Computed values

Within r2SCAN + T-matrix and Boltzmann transport, a nickel dopant on a boron site (Ni_B) in cubic boron arsenide [F-43m, No. 216] (+1 charge state, 1 × 10²⁰ defects per cm³, excluding phonon scattering by free carriers) (remark: this method missed its lab check on dopants that give free carriers; rough, as its electronic state depends on the k-points) is found to have a lattice thermal conductivity κL at 200 K of 107 W m⁻¹ K⁻¹, a lattice thermal conductivity κL at 400 K of 77.4 W m⁻¹ K⁻¹ and a lattice thermal conductivity κL at 600 K of 65.3 W m⁻¹ K⁻¹.
Within PBEsol (partly with r2SCAN force constants) + T-matrix and Boltzmann transport, interstitial N in wurtzite BeO [P63mc] (charge -1, no free-carrier scattering, 1e20 defects/cm³, averaged over directions) (remark: the same calculation in r2SCAN missed its lab check on dopants that give free carriers; the defect's scattering is probably a little low) is found to have a lattice thermal conductivity κL at 200 K of 230 W m⁻¹ K⁻¹, a lattice thermal conductivity κL at 400 K of 133 W m⁻¹ K⁻¹ and a lattice thermal conductivity κL at 600 K of 96.1 W m⁻¹ K⁻¹.
A cobalt dopant on an indium site (Co_In) in ZnInGaO4 (indium gallium zinc oxide) [R3m, No. 160] (ordered model, q = +1, 1 unpaired electron(s), no phonon–free-carrier scattering, 1×10²⁰ cm⁻³ defects, direction-averaged) was studied in r2SCAN + T-matrix and Boltzmann transport (remark: this method missed its lab check on dopants that give free carriers; the defect's scattering is probably a little low; leaves out scattering by the defect's spin or reorientation; the change in the bonds probably reaches beyond the atoms calculated; the real, disordered material conducts heat much less well), where its lattice thermal conductivity κL at 200 K equals 35.3 W m⁻¹ K⁻¹, its lattice thermal conductivity κL at 400 K equals 15.4 W m⁻¹ K⁻¹ and its lattice thermal conductivity κL at 600 K equals 9.83 W m⁻¹ K⁻¹.
Within PBEsol (partly with r2SCAN force constants) + T-matrix and Boltzmann transport, Cr on Al's site in wurtzite AlN [P63mc] (neutral, 3 unpaired electrons, 1e20 defects/cm³, averaged over directions) (remark: the same calculation in r2SCAN missed its lab check; leaves out scattering by the defect's spin or reorientation; from a small supercell, whose images affect the defect strongly; the force constants are rough; sensitive to a small gap between the defect's levels) is found to have a lattice thermal conductivity κL at 200 K of 157 W m⁻¹ K⁻¹, a lattice thermal conductivity κL at 400 K of 96.1 W m⁻¹ K⁻¹ and a lattice thermal conductivity κL at 600 K of 69.9 W m⁻¹ K⁻¹.
Within HSE06 (partly with r2SCAN force constants) + T-matrix and Boltzmann transport, a sulfur dopant on an oxygen site (S_O) in α-gallium(III) oxide (uncharged defects at 1E20/cm3, mean over crystal directions) (remark: the same calculation in r2SCAN missed its lab check) is found to have a lattice thermal conductivity κL at 200 K of 20.8 W m⁻¹ K⁻¹, a lattice thermal conductivity κL at 400 K of 9.77 W m⁻¹ K⁻¹ and a lattice thermal conductivity κL at 600 K of 6.58 W m⁻¹ K⁻¹.